DFT results

Crystal & Symmetry & System & Method & Remark & Result \\
\hline
Sr3In3Ge2TaO14 & P321 & - & SCAN & doubtful & m_h* (harmonic average over directions) 4.407 mₑ \\
Bi2Ca4BaO2 & Pmm2 & - & PBEsol & doubtful: the gap is so narrow that the bands may be inverted & m_h* (harmonic average over directions) 0.159 mₑ \\
rhombohedral potassium niobium oxide & - & - & HSE06 & doubtful & m_h* (harmonic average over directions) 1.635 mₑ \\
GaAlAs2 & R3m & - & PBEsol & - & m_h* (harmonic average over directions) 0.150 mₑ \\
GaCuSi2O6 & R3 & - & LDA & doubtful & m_h* (harmonic average over directions) 3.970 mₑ \\
SnAlSb & P-3m1 & - & r2SCAN & - & m_h* (harmonic average over directions) 0.185 mₑ \\
BaKP & F-43m & - & PBEsol & doubtful & m_h* (harmonic average over directions) 1.199 mₑ \\
ordered AlAs0.8Sb0.2 & I-4 & uniaxial strain ε = +2.25% along [001] & vdW-DF2 & - & m_h* (harmonic average over directions) 0.159 mₑ; energy difference ΔE with respect to the unstrained lattice 2.689 meV per atom; applied uniaxial stress (σ > 0 for tension) 1.525 GPa \\
scheelite SrWO4 & I41/a & +3% shear strain between [001] and [100] & vdW-DF & doubtful & m_h* (harmonic average over directions) 3.032 mₑ \\
InBi3STe5 & Cm & - & LDA & - & m_h* (harmonic average over directions) 0.623 mₑ \\
Ge2Mg2S3Te & Cm & - & PBEsol & - & m_h* (harmonic average over directions) 0.313 mₑ \\
GaCuBeSe3 & Cc & (001) plane strained biaxially by +1%, remaining dimensions unchanged & PBEsol & - & m_h* (harmonic average over directions) 0.309 mₑ; energy difference ΔE with respect to the unstrained lattice 2.084 meV per atom; mean in-plane normal stress in the tension-positive convention 1.706 GPa \\
Mg2AgBr5 & Cmcm & - & r2SCAN+D3(BJ) & doubtful & m_h* (harmonic average over directions) 1.367 mₑ \\
ZnN6 & C2 & (010) plane strained biaxially by +2.4%, remaining dimensions unchanged & r2SCAN & - & m_h* (harmonic average over directions) 1.878 mₑ; energy difference ΔE with respect to the unstrained lattice 1.018 meV per atom; mean in-plane normal stress in the tension-positive convention 1.033 GPa \\
C4Br2F6Te & C2/c & - & vdW-DF2 & - & m_h* (harmonic average over directions) 2.613 mₑ \\
Al2CuPSe2 & I-4m2 & - & r2SCAN & - & m_h* (harmonic average over directions) 0.550 mₑ \\
Ag2SiS3 & P21/c & under uniaxial strain of +3% in the [010] direction, other dimensions fixed & r2SCAN & - & m_h* (harmonic average over directions) 1.889 mₑ; energy difference ΔE with respect to the unstrained lattice 3.507 meV per atom; applied uniaxial stress (σ > 0 for tension) 1.736 GPa \\
YTaO4 & Cmc21 & - & r2SCAN & - & m_h* (harmonic average over directions) 2.112 mₑ \\
LiTaO3 & Pnma & at 3 GPa & PBEsol & doubtful & m_h* (harmonic average over directions) 3.318 mₑ \\
Bi2NiRuTi2 & I-42d & - & r2SCAN & - & m_h* (harmonic average over directions) 0.652 mₑ \\
ZrAg3KSe2S2 & Cmm2 & - & AM05 & - & m_h* (harmonic average over directions) 0.840 mₑ \\
C4H4TlI3N2 & P-1 & uniaxial strain ε = +1.5% along [010] & rVV10 & doubtful & m_h* (harmonic average over directions) 2.852 mₑ \\
NaCl & R3m & +3% biaxial strain in the (11-20) plane & r2SCAN & doubtful & m_h* (harmonic average over directions) 2.688 mₑ \\
Sr2SiGeH12 & R-3m & (0001) plane strained biaxially by +2.4%, remaining dimensions unchanged & GLLB-SC & - & m_h* (harmonic average over directions) 1.075 mₑ \\